Calculations on Ru on Hf's site in monoclinic HfO2 (P21/c) (charge +2, spin 1, about C1 symmetry, nucleus: Ru with 7 O at 1.85 to 2.13 Å, part of the defect and with the most spin) with r²SCAN on HSE06 geometries yield a spin density integrated over the atom's Voronoi cell of 1.302 electrons. With r²SCAN+rVV10 on rescaled rev-vdW-DF2 geometries, we obtain for Ta in place of one Ru atom in the top plane of the Ru(0001) surface (remark: the same calculation in rev-vdW-DF2 missed its lab check on pure metals) an E_sub (Ta replacing Ru, solid Ta and Ru as references) of -1.06 eV and a ΔE_seg (this site minus the equivalent site at 4.2 Å depth) of -0.38 eV. Calculations on (Na, Al)-codoped w-ZnO with Na on 4.17% and Al on 4.17% of cation sites (stress-free, one quasi-random Zn44Na2Al2O48 cell, single domain) with DFT-LDA (remark: not checked against measurements) yield a piezoelectric constant e33 of 1.29 C/m², a piezoelectric constant e31 of -0.66 C/m², a piezoelectric constant e15 of -0.51 C/m² and an effective piezoelectric stress coefficient e31,f of a clamped film of -1.33 C/m². Calculations on the reaction Zn* + 2 F* + H(Me2amd)(g) → Zn vacancy + ZnF(Me2amd)(g) + HF(g) (Me2amd = N,N'-dimethylacetamidinate) at a top Zn atom (originally bonded to 4 F and 1 O) on fluorinated wurtzite ZnO(10-10), with 11.9 F per nm² (1.34 nm² cell) with ωB97M-V//r²SCAN+rVV10 (remark: r2SCAN+rVV10 missed its lab check on which materials etch; the surface is metastable, as it has a lower form) yield an overall reaction energy per atom removed of 2.54 eV. Calculations on the wet-chemical oxidation of the Ge-H bond in a GeH2(SiH3)-H cluster representing SiGe by aqueous HO2⁻ (3 further explicit waters, etchant at 1 mol/L, one-step oxidation) with PBE0-D3(BJ)/SMD//B3LYP-D4 (remark: this method missed its lab check; the change with temperature is unreliable; B3LYP-D4 and ωB97M-V disagree, so the saddle may be misplaced; ωB97M-V's barriers for Ge and SiGe are far above those from measured etch rates) yield a per-bond log10 TST rate (rate in s⁻¹) for 1 M etchant at T = 80 °C of -5.0. With r2SCAN meta-GGA, we obtain for Ti–Si vacancy pair in titanium disilicide (TiSi2) (Cmcm) (remark: this method missed its lab check on diffusion in compounds; a lower path may exist) an a-axis diffusion barrier of 2.20 eV, a sum of defect formation energy and migration barrier along a, stoichiometric crystal at 300 °C of 4.18 eV, a migration barrier along b of 3.13 eV, a b-axis diffusion activation energy, E_f + E_m, stoichiometric crystal at 300 °C of 5.12 eV, a migration barrier along c of 2.23 eV and a Q∥c (formation plus migration), stoichiometric crystal at 300 °C of 4.22 eV. Calculations on the gas-phase reaction P(OEt)3 → PH(OEt)2 + MeCHO with r²SCAN-D4//PBE0-D3(BJ) (remark: not checked against measurements) yield a ΔrH(298 K) of 136.0 kJ mol⁻¹. Calculations on O3 on an a-Al2O3 surface with an OH density of 7.2 nm⁻² (coverage 0.90 per nm², intact) with RPBE-D3//r²SCAN+rVV10 (remark: not checked against measurements; one small patch, and a learned potential made the glass; the surface is metastable, as it has a lower form) yield an adsorbate binding energy E_b (more negative = stronger binding) of -0.40 eV. With ωB97M-V//ωB97X-D3(BJ), we obtain for dissociative ionization of gaseous AsH(NH2) into As(NH2) + H⁺ + 2 e⁻ by electron impact (remark: not checked against measurements; a ground state's spin is unsure) a thermodynamic energy threshold E_thr at 0 K of 16.35 eV. With scalar-relativistic r²SCAN, we obtain for an isolated pair of neutral Ge and Ba atoms (lowest electronic state found, relative to the separate atoms) (remark: not checked against measurements) a potential energy of interaction with the atoms 2.2 Å apart of -0.026 eV, a potential energy of interaction with the atoms 2.4 Å apart of -1.157 eV and a potential energy of interaction with the atoms 2.6 Å apart of -1.773 eV. Calculations on the reaction N-H* + SiH(NMe2)3 → N-SiH(NMe2)2* + HNMe2 (first ligand exchange) on Si(100)-2×1 surface with one NH2 and one H per dimer and all NH2 groups aligned on one side of the row (1.18 nm² cell) with HSE06-D3(BJ)//r²SCAN+rVV10 with a ωB97M-V cluster correction (remark: not checked against measurements) yield an initial-state adsorption energy ΔE_ads (negative if energetically favourable) of -0.66 eV, an E(separated products) − E(separated reactants) of -0.52 eV, a reaction energy ΔE from non-interacting reactants to adsorbed products, desorption not included of -0.85 eV and a desorption energy E_des of the gaseous product of 0.33 eV. With one-shot HSE06 on r²SCAN+rVV10 orbitals and geometries, we obtain for a vacuum-separated ZrO2 (001) slab containing 6 cation layers and constructed from the monoclinic structure (space group P21/c) (with 2 NH3 taken up on each face per 27 Å² cell) (remark: not checked against measurements; sensitive to the arrangement of H) a shift in bulk-based ionization potential from the bare-slab value (averaged over both surfaces) of -2.96 eV. Calculations on an O atom (neighbours In at 2.10 Å (which has 5 O), In at 2.12 Å (5 O), In at 2.20 Å (5 O); 5.63 Å from the defect) at an O vacancy holding one H (charge 0; as H on metal; the missing O was bonded to 2 In, 1 Ga and 1 Zn; nearest metals Zn at 2.0 Å, In at 2.3 Å, In at 2.3 Å, Ga at 2.3 Å and Ga at 3.3 Å) in amorphous indium gallium zinc oxide with an atomic ratio of In:Ga:Zn = 4:1:1 with LAK on r²SCAN geometries (remark: a learned potential made the glass; it may ionize in a larger cell; this form is never the stable one in HSE06) yield a s-like net spin within the atom's PAW radius of 0.007 electrons and a p-orbital spin population in the atom's PAW sphere of 0.050 electrons. With RPBE + harmonic transition-state theory on rescaled r²SCAN geometries and vibrations, we obtain for P migration by the interstitial mechanism in CuAl2 (I4/mcm) (in the fastest direction, along [001], under 1 bar each of PH3 and H2, as if the solution stayed dilute and no compound formed) (remark: not checked against measurements) a log10 permeability in atoms/(m·s) at 100 °C of 5.7, a log10 permeability in atoms/(m·s) at 400 °C of 13.5 and a log10 permeability in atoms/(m·s) at 800 °C of 17.2. With r2SCAN meta-GGA, we obtain for an added F atom (bonded to 2 Hf at 2.06 to 2.26 Å and 1 Ti at 2.16 Å; 2.0 Å into the monoclinic HfO2(010) from the electrode's outer plane) at interstitial F (2.0 Å into the monoclinic HfO2(010) from the electrode's outer plane) in a stack of monoclinic HfO2(010) sandwiched between TiN(001) electrodes (remark: one small model of the interface; the stack has a lower, rebuilt form; includes a wider rearrangement of the stack; atoms move off their sites) a ground-state QTAIM charge of F of -0.81 e and a number of electrons gained by the core-ionized atom in bands within ~1 eV of E_F of 0.00. With r²SCAN+rVV10//rev-vdW-DF2, we obtain for the elementary step W(CO)5* + * → W(CO)4* + CO* on tetragonal WSi2(112) with Si termination (remark: this method puts whole depositions too far uphill) a surface reaction energy ΔE, each adsorbate in its own cell of -0.35 eV.